Simulation summary

With BEEF-vdW, we obtain for orthorhombic SrCu2O3 (space group No. 59) (-1.5% uniaxial strain along [001], other dimensions held) a near-Fermi-level density of states (DOS, window half-width ≈ 0.4 eV) of 0.327 states/eV per atom, a strain energy of 1.186 meV per atom and a stress along the uniaxial loading direction (positive for tension) of -1.488 GPa.

Calculations on tetragonal Au8SnSi (space group No. 111) with r2SCAN+D3(BJ) yield a near-Fermi-level density of states (DOS, window half-width ≈ 0.4 eV) of 0.169 states/eV per atom.

Calculations on triclinic PdAlTe4 (space group No. 2) with DFT (r2SCAN) (remark: doubtful: this method may have relaxed the cell to another structure than the given one) yield a near-Fermi-level density of states (DOS, window half-width ≈ 0.4 eV) of 0.436 states/eV per atom.

With DFT-PBEsol, we obtain for tetragonal Ti4Co2Al5Ga (space group No. 139) a near-Fermi-level density of states (DOS, window half-width ≈ 0.4 eV) of 0.743 states/eV per atom, a spin polarisation of the electronic states near the Fermi level of -0.79 %, an isotropic shear modulus μ (Hill approximation) of 85.56 GPa, a modulus of elasticity (Hill average) of 212.6 GPa, a highest zone-center phonon frequency of the computed cell of 368.9 cm-1 and a largest single-site spin moment (m_max) of 0.130 μB.

With DFT (r2SCAN), we obtain for hexagonal Ta3AlC2 (space group No. 194) (at 16 GPa) a near-Fermi-level density of states (DOS, window half-width ≈ 0.4 eV) of 0.140 states/eV per atom.

With DFT (r2SCAN), we obtain for hexagonal Fe6BSi2 (space group No. 189) a near-Fermi-level density of states (DOS, window half-width ≈ 0.4 eV) of 0.418 states/eV per atom, a spin polarisation of the electronic states near the Fermi level of -55.69 %, a highest zone-center phonon frequency of the computed cell of 611.3 cm-1 and a largest single-site spin moment (m_max) of 2.498 μB.

Calculations on trigonal V6GeSn5 (space group No. 156) with PBEsol+SOC (remark: doubtful) yield a near-Fermi-level density of states (DOS, window half-width ≈ 0.4 eV) of 0.824 states/eV per atom, a largest single-site spin moment (m_max) of 1.846 μB and a max. abs. orbital moment on a single atom of 0.033 μB.

Calculations on orthorhombic ScIn2S4 (space group No. 74) with DFT-PBEsol yield a near-Fermi-level density of states (DOS, window half-width ≈ 0.4 eV) of 0.399 states/eV per atom, an isotropic shear modulus μ (Hill approximation) of 16.14 GPa, a modulus of elasticity (Hill average) of 44.63 GPa, a Poisson's ratio νH in the Hill approximation of 0.382, a longitudinal acoustic velocity (polycrystalline average) of 4.498 km/s and a transverse wave speed cT in a polycrystalline solid of 1.964 km/s.

Calculations on monoclinic Zn3Sn3Sb5P (space group No. 8) with DFT-PBEsol (remark: doubtful: it relaxed to a cell whose proportions differ from the given one's by over 8%) yield a near-Fermi-level density of states (DOS, window half-width ≈ 0.4 eV) of 0.119 states/eV per atom and an energy of mixing ΔE_mix (reference states: ZnSnP2 and ZnSnSb2, both in space group R3m) of 0.296 meV per atom.

With AM05, we obtain for tetragonal Ta5NbC4 (space group No. 83) a near-Fermi-level density of states (DOS, window half-width ≈ 0.4 eV) of 0.408 states/eV per atom and an energy of mixing ΔE_mix (reference states: Nb3C2 and Ta3C2, both in space group P4/mbm) of -0.930 meV per atom.

Calculations on orthorhombic Ir6Zn3ZrAl2 (space group No. 71) (+1.5% biaxial strain in the (100) plane) with DFT-PBEsol yield a near-Fermi-level density of states (DOS, window half-width ≈ 0.4 eV) of 0.250 states/eV per atom, a strain energy of 7.877 meV per atom and an average of the two in-plane principal stresses (tension taken as positive) of 5.748 GPa.

With DFT-PBEsol, we obtain for monoclinic Ta4NiIr7 (space group No. 12) (+2% biaxial strain in the (001) plane, other dimensions held) a near-Fermi-level density of states (DOS, window half-width ≈ 0.4 eV) of 0.609 states/eV per atom, a strain energy of 25.59 meV per atom and an average of the two in-plane principal stresses (tension taken as positive) of 13.22 GPa.

Calculations on Nb3V2Ge (space group Cmmm) with OFR2 yield a near-Fermi-level density of states (DOS, window half-width ≈ 0.4 eV) of 1.034 states/eV per atom.

Calculations on trigonal TiCrSe2 (space group No. 162) with DFT-PBEsol (remark: doubtful) yield a near-Fermi-level density of states (DOS, window half-width ≈ 0.4 eV) of 0.726 states/eV per atom, a spin polarisation of the electronic states near the Fermi level of -3.10 % and a largest single-site spin moment (m_max) of 3.056 μB.

Calculations on B2 ScRu (space group Pm-3m) with hybrid DFT (HSE06) yield a near-Fermi-level density of states (DOS, window half-width ≈ 0.4 eV) of 0.505 states/eV per atom.

Calculations on orthorhombic SrCaRh2Sn2 (space group No. 74) with MS0 yield a near-Fermi-level density of states (DOS, window half-width ≈ 0.4 eV) of 0.636 states/eV per atom.

With HSE12s, we obtain for tetragonal MgZn3Zr4Rh4 (space group No. 107) (-1.6% uniaxial strain along [001]) a near-Fermi-level density of states (DOS, window half-width ≈ 0.4 eV) of 0.483 states/eV per atom, a strain energy of 1.595 meV per atom and a stress along the uniaxial loading direction (positive for tension) of -2.082 GPa.

Calculations on monoclinic IrRhPt4Al4 (space group No. 12) with DFT (r2SCAN) yield a near-Fermi-level density of states (DOS, window half-width ≈ 0.4 eV) of 0.225 states/eV per atom, a highest zone-center phonon frequency of the computed cell of 403.8 cm-1 and an energy of mixing ΔE_mix (reference states: RhPt2Al2 and IrPt2Al2, both in space group P-3m1) of 0.321 meV per atom.

Calculations on rhombohedral Pb3GeSi10 (space group No. 160) with DFT (r2SCAN) yield a near-Fermi-level density of states (DOS, window half-width ≈ 0.4 eV) of 0.117 states/eV per atom.

Calculations on tetragonal SrFe2PAs (space group No. 107) with DFT-PBEsol yield a near-Fermi-level density of states (DOS, window half-width ≈ 0.4 eV) of 0.647 states/eV per atom.

With HISS, we obtain for rock-salt TaC a near-Fermi-level density of states (DOS, window half-width ≈ 0.4 eV) of 0.221 states/eV per atom.

Calculations on monoclinic V5Cu (space group No. 10) with DFT (r2SCAN) yield a near-Fermi-level density of states (DOS, window half-width ≈ 0.4 eV) of 1.118 states/eV per atom and a highest zone-center phonon frequency of the computed cell of 296.7 cm-1.

Calculations on monoclinic Nb2ZrTiS4Se4 (space group No. 12) with r2SCAN+D3(BJ)-ATM yield a near-Fermi-level density of states (DOS, window half-width ≈ 0.4 eV) of 0.473 states/eV per atom.

With BEEF-vdW, we obtain for orthorhombic TiGe (space group No. 63) a near-Fermi-level density of states (DOS, window half-width ≈ 0.4 eV) of 0.584 states/eV per atom.

Calculations on tetragonal Ca6AgAuAl4 (space group No. 139) (on the lattice of Ca6AgAuIn4) with SOGGA yield a near-Fermi-level density of states (DOS, window half-width ≈ 0.4 eV) of 0.553 states/eV per atom.

With optPBE-vdW, we obtain for tetragonal Zr8HfTiGa2 (space group No. 139) a near-Fermi-level density of states (DOS, window half-width ≈ 0.4 eV) of 1.219 states/eV per atom.

Calculations on orthorhombic Zr2S (space group No. 63) with optB88-vdW yield a near-Fermi-level density of states (DOS, window half-width ≈ 0.4 eV) of 0.575 states/eV per atom.

Calculations on La3Tl2Zn (space group P-3m1) with DFT (r2SCAN) yield a near-Fermi-level density of states (DOS, window half-width ≈ 0.4 eV) of 0.858 states/eV per atom and an energy of mixing ΔE_mix (reference states: LaTl and LaZn, both in space group Pm-3m) of 14.08 meV per atom.

Calculations on ZrTiTe4 (space group P2/m) with HSE06+D3(BJ) yield a near-Fermi-level density of states (DOS, window half-width ≈ 0.4 eV) of 0.273 states/eV per atom.

Calculations on hexagonal Ti3Rh3Ni2B (space group No. 189) with WC yield a near-Fermi-level density of states (DOS, window half-width ≈ 0.4 eV) of 0.525 states/eV per atom.

With DFT (LDA), we obtain for cubic Nb4Rh4Sn3Sb (space group No. 215) a near-Fermi-level density of states (DOS, window half-width ≈ 0.4 eV) of 0.843 states/eV per atom.

Calculations on YCuIn3 (space group Fmm2) with HISS+SOC yield a near-Fermi-level density of states (DOS, window half-width ≈ 0.4 eV) of 0.196 states/eV per atom.